Simulation summary

Ru_Co at the coincidence interface of B20 CoSi(001) with O-terminated α-quartz SiO2(0001), substituting on the most compressed Co site, one solute atom per 1.54 nm², matched at 8:7 surface cells, rotated by 0°, SiO2 strained by 2.9% and 1.8% / r²SCAN (remark: not checked against measurements; an idealized interface, with no sites tried inside the SiO2; the partner has distorted; r2SCAN probably overstates its magnetism; the host has moments that may be an artifact; the interface was relaxed in a higher electronic state) / E_seg relative to a substitutional site in bulk CoSi (negative if bound) -0.36 eV
S substituting for Co at the coincidence interface of B20 CoSi(001) with Ta-terminated WC-type TaN(0001), substituting on the most compressed Co site, one solute atom per 1.54 nm², matched at 8:21 surface cells, rotated by 0°, TaN strained by -0.5% and -1.5% / r²SCAN (remark: not checked against measurements; an idealized interface, with no sites tried inside the TaN; r2SCAN probably overstates its magnetism; the host has moments that may be an artifact; the interface was relaxed in a higher electronic state; the solute relaxes over 1 Å off that site) / E_seg relative to a substitutional site in bulk CoSi (negative if bound) -1.28 eV
Si-for-Co substitution at the CSL interface of B20 CoSi(001) and TiN(111) (Ti-terminated), one antisite atom per 1.15 nm², matched at 6:15 surface cells, rotated by 0°, TiN strained by 1.5% and -2.4% / RPBE (remark: not checked against measurements; an idealized interface, with no sites tried inside the TiN; the interface was relaxed in a higher electronic state) / segregation energy at the most stable site, relative to a substitutional site in bulk CoSi (negative = favorable segregation) -1.63 eV
As substituting for Si at the coincidence interface of B20 CoSi(001) with two sheets of graphene, one solute atom per 0.77 nm², matched at 4:15 surface cells, rotated by 15°, graphene strained by 0.8% and -3% / RPBE+D4 (remark: not checked against measurements; an idealized interface, with no sites tried inside the graphene; the interface was relaxed in a higher electronic state) / segregation energy at the most stable site, relative to a substitutional site in bulk CoSi (negative = favorable segregation) -1.50 eV